one Cr adatom on free-standing monolayer 1H-MoS2 with a 21.8° pentagon-heptagon tilt boundary containing Mo-Mo bonds (adsorption geometry, 120-atom sheet under periodic boundary conditions) was studied in r2SCAN+rVV10 (remark: the cell has a second, opposite boundary), where its highest filled level relative to the vacuum (on the atom's side) equals -5.38 eV and its lowest empty level relative to the vacuum (on the atom's side) equals -5.25 eV.
single Li atom on free-standing monolayer 1H-WSe2 with a V_WSe3 vacancy complex (one W and three neighbouring Se, cut from the upper face) (adsorbed from above, 77-atom sheet supercell) was studied in HSE06+rVV10 on r2SCAN+rVV10 geometries, where its highest filled level relative to the vacuum (on the atom's side) equals -5.14 eV and its lowest empty level relative to the vacuum (on the atom's side) equals -4.47 eV.
Within r2SCAN+rVV10, Cr adatom on free-standing h-BN monolayer containing a four-atom nanopore (one N and its three nearest neighbours) with O in place of its 6 rim atoms (adsorption geometry, 68-atom sheet under periodic boundary conditions) is found to have a highest filled level relative to the vacuum (on the atom's side) of -3.00 eV and a lowest empty level relative to the vacuum (on the atom's side) of -1.35 eV.
Within HSE06+rVV10 on r2SCAN+rVV10 geometries, one Al atom on free-standing pristine monolayer 1T-PtS2 (where it lands, in a periodic sheet of 48 atoms) is found to have a highest filled level relative to the vacuum (on the atom's side) of -5.01 eV and a lowest empty level relative to the vacuum (on the atom's side) of -4.30 eV.
Within HSE06+rVV10 on r2SCAN+rVV10 geometries, an Ag adatom on a free-standing 1H-MoS2 monolayer with a single top-side S vacancy, biaxially stretched by 4% (adsorbed from above, 80-atom sheet supercell) is found to have a highest filled level relative to the vacuum (on the atom's side) of -5.83 eV and a lowest empty level relative to the vacuum (on the atom's side) of -4.94 eV.
single K atom on a freestanding hexagonal-phase SiO2 bilayer, pristine (adsorption geometry, 84-atom sheet under periodic boundary conditions) was studied in HSE06+rVV10 on r2SCAN+rVV10 geometries, where its highest filled level relative to the vacuum (on the atom's side) equals -2.20 eV and its lowest empty level relative to the vacuum (on the atom's side) equals -2.01 eV.
Within r2SCAN+rVV10, Fe adatom on a free-standing h-BN monolayer with a 21.8° 5-7 grain boundary with N-N bonds (adsorbed from above, 96-atom sheet supercell) (remark: the cell has a second, opposite boundary) is found to have a highest filled level relative to the vacuum (on the atom's side) of -3.81 eV and a lowest empty level relative to the vacuum (on the atom's side) of -2.28 eV.
Within r2SCAN+rVV10, single iron adatom on suspended monolayer PtSe2 (1T polytype) without defects (adsorption geometry, 48-atom sheet under periodic boundary conditions) (remark: the spin state depends on the k-mesh) is found to have a highest filled level relative to the vacuum (on the atom's side) of -4.63 eV and a lowest empty level relative to the vacuum (on the atom's side) of -4.37 eV.
Within HSE06+rVV10 on r2SCAN+rVV10 geometries, one Re atom on free-standing monolayer h-BN with a six-atom hole (one ring) whose 6 rim atoms each carry one H (where it lands, in a periodic sheet of 72 atoms) is found to have a highest filled level relative to the vacuum (on the atom's side) of -5.06 eV and a lowest empty level relative to the vacuum (on the atom's side) of -2.77 eV.
Within HSE06+rVV10 on r2SCAN+rVV10 geometries, one Na atom on a substrate-free 1T-HfS2 single layer with an isolated S vacancy in the upper atomic plane of S (adsorbed from above, 47-atom sheet supercell) (remark: the spin state depends on the k-mesh) is found to have a highest filled level relative to the vacuum (on the atom's side) of -4.57 eV and a lowest empty level relative to the vacuum (on the atom's side) of -4.30 eV.
Within r2SCAN+rVV10, Cu adatom on free-standing h-BN monolayer containing a four-atom nanopore (one N and its three nearest neighbours) with O in place of its 6 rim atoms (adsorption geometry, 68-atom sheet under periodic boundary conditions) is found to have a highest filled level relative to the vacuum (on the atom's side) of -3.58 eV and a lowest empty level relative to the vacuum (on the atom's side) of -2.08 eV.
Within r2SCAN+rVV10, one Na atom adsorbed on 2% biaxially tensile-strained free-standing monolayer h-BN with a single B vacancy (adsorption geometry, 71-atom sheet under periodic boundary conditions) is found to have a highest filled level relative to the vacuum (on the atom's side) of -5.39 eV and a lowest empty level relative to the vacuum (on the atom's side) of -3.71 eV.
single Sb atom on a freestanding h-BN monolayer with a tetravacancy made by removing one nitrogen atom and its three nearest neighbours (adsorption geometry, 68-atom sheet under periodic boundary conditions) was studied in r2SCAN+rVV10, where its highest filled level relative to the vacuum (on the atom's side) equals -5.80 eV and its lowest empty level relative to the vacuum (on the atom's side) equals -4.90 eV.
Al adatom on freestanding h-BN monolayer with a one-ring, six-atom pore, 6 rim atoms each bonded to one H (adsorption geometry, 72-atom sheet under periodic boundary conditions) was studied in HSE06+rVV10 on r2SCAN+rVV10 geometries, where its highest filled level relative to the vacuum (on the atom's side) equals -4.07 eV and its lowest empty level relative to the vacuum (on the atom's side) equals -2.31 eV.
Within r2SCAN+rVV10, Sb adatom on free-standing 1L 1H-MoS2 with one top-face S atom exchanged for O (adsorbed from above, 81-atom sheet supercell) is found to have a highest filled level relative to the vacuum (on the atom's side) of -5.44 eV and a lowest empty level relative to the vacuum (on the atom's side) of -4.43 eV.
single Ag atom on freestanding 1H-WSe2 monolayer with two adjacent Se column vacancies (four Se atoms missing) (adsorption geometry, 77-atom sheet under periodic boundary conditions) was studied in r2SCAN+rVV10, where its highest filled level relative to the vacuum (on the atom's side) equals -4.88 eV and its lowest empty level relative to the vacuum (on the atom's side) equals -4.45 eV.
Within r2SCAN+rVV10, individual Zn atom on a substrate-free, vacancy-free h-BN single layer (adsorption geometry, 72-atom sheet under periodic boundary conditions) is found to have a highest filled level relative to the vacuum (on the atom's side) of -6.07 eV and a lowest empty level relative to the vacuum (on the atom's side) of -1.05 eV.
Within HSE06+rVV10 on r2SCAN+rVV10 geometries, one Mo atom on free-standing pristine monolayer h-BN, at 6% biaxial tension (where it lands, in a periodic sheet of 72 atoms) is found to have a highest filled level relative to the vacuum (on the atom's side) of -4.46 eV and a lowest empty level relative to the vacuum (on the atom's side) of -1.78 eV.
Within r2SCAN+rVV10, Ir adatom on free-standing 1H-MoS2 monolayer with a MoS_6 vacancy, one Mo removed with all six nearest S (adsorption geometry, 74-atom sheet under periodic boundary conditions) is found to have a highest filled level relative to the vacuum (on the atom's side) of -5.81 eV and a lowest empty level relative to the vacuum (on the atom's side) of -5.64 eV.
free-standing monolayer h-BN with a divacancy (simulation cell: periodic layer of 70 atoms) was studied in HSE06+rVV10 on r2SCAN+rVV10 geometries, where its highest filled level relative to the vacuum equals -6.59 eV and its lowest empty level relative to the vacuum equals -4.02 eV.
Within HSE06+rVV10 on r2SCAN+rVV10 geometries, isolated Fe atom on substrate-free 1H-WS2 single layer with a same-side S vacancy pair on nearest-neighbour sites of the upper face (adsorbed from above, 79-atom sheet supercell) is found to have a highest filled level relative to the vacuum (on the atom's side) of -5.45 eV and a lowest empty level relative to the vacuum (on the atom's side) of -4.25 eV.
Within r2SCAN+rVV10, one Li adatom on free-standing monolayer 1H-MoS2 with a 21.8° pentagon-heptagon tilt boundary containing Mo-Mo bonds (adsorption geometry, 120-atom sheet under periodic boundary conditions) (remark: the cell has a second, opposite boundary) is found to have a highest filled level relative to the vacuum (on the atom's side) of -5.27 eV and a lowest empty level relative to the vacuum (on the atom's side) of -5.12 eV.
a single Ru adatom on free-standing pristine monolayer 1H-WSe2 under 4% biaxial tensile strain (adsorption geometry, 81-atom sheet under periodic boundary conditions) was studied in HSE06+rVV10 on r2SCAN+rVV10 geometries, where its highest filled level relative to the vacuum (on the atom's side) equals -5.07 eV and its lowest empty level relative to the vacuum (on the atom's side) equals -4.01 eV.
Within HSE06+rVV10 on r2SCAN+rVV10 geometries, Rh adatom on a free-standing h-BN monolayer with a 21.8° 5-7 grain boundary with N-N bonds (adsorbed from above, 96-atom sheet supercell) (remark: the cell has a second, opposite boundary) is found to have a highest filled level relative to the vacuum (on the atom's side) of -4.67 eV and a lowest empty level relative to the vacuum (on the atom's side) of -2.35 eV.
isolated Ti atom on substrate-free 1H-WSe2 single layer with a same-side Se vacancy pair on nearest-neighbour sites of the upper face (adsorbed from above, 79-atom sheet supercell) was studied in r2SCAN+rVV10, where its highest filled level relative to the vacuum (on the atom's side) equals -5.04 eV and its lowest empty level relative to the vacuum (on the atom's side) equals -3.99 eV.
Within HSE06+rVV10 on r2SCAN+rVV10 geometries, single indium adatom on suspended monolayer ZrS2 (1T polytype) without defects (adsorption geometry, 48-atom sheet under periodic boundary conditions) (remark: the spin state depends on the k-mesh) is found to have a highest filled level relative to the vacuum (on the atom's side) of -4.91 eV and a lowest empty level relative to the vacuum (on the atom's side) of -4.66 eV.
Within r2SCAN+rVV10, Cd single atom on defective free-standing 1H-WSe2 monolayer with one missing W atom (adsorbed from above, 80-atom sheet supercell) is found to have a highest filled level relative to the vacuum (on the atom's side) of -5.06 eV and a lowest empty level relative to the vacuum (on the atom's side) of -4.80 eV.
single Zn atom on freestanding 1H-MoS2 monolayer with two adjacent S column vacancies (four S atoms missing) (adsorption geometry, 77-atom sheet under periodic boundary conditions) was studied in HSE06+rVV10 on r2SCAN+rVV10 geometries, where its highest filled level relative to the vacuum (on the atom's side) equals -6.00 eV and its lowest empty level relative to the vacuum (on the atom's side) equals -4.93 eV.
Within HSE06+rVV10 on r2SCAN+rVV10 geometries, free-standing pristine monolayer InSe is found to have a highest filled level relative to the vacuum of -6.59 eV and a lowest empty level relative to the vacuum of -4.11 eV.
one Cu atom on free-standing pristine monolayer 1H-WSe2 (where it lands, in a periodic sheet of 81 atoms) was studied in HSE06+rVV10 on r2SCAN+rVV10 geometries, where its highest filled level relative to the vacuum (on the atom's side) equals -4.06 eV and its lowest empty level relative to the vacuum (on the atom's side) equals -3.51 eV.
Within HSE06+rVV10 on r2SCAN+rVV10 geometries, single Cr atom on freestanding 1H-phase WS2 monolayer with two S vacancies on opposite faces at nearest sites (adsorption geometry, 79-atom sheet under periodic boundary conditions) is found to have a highest filled level relative to the vacuum (on the atom's side) of -5.18 eV and a lowest empty level relative to the vacuum (on the atom's side) of -4.04 eV.
Hf single atom on defective free-standing 1H-MoSe2 monolayer with one missing Mo atom (adsorption geometry, 80-atom sheet under periodic boundary conditions) was studied in r2SCAN+rVV10, where its highest filled level relative to the vacuum (on the atom's side) equals -4.46 eV and its lowest empty level relative to the vacuum (on the atom's side) equals -4.17 eV.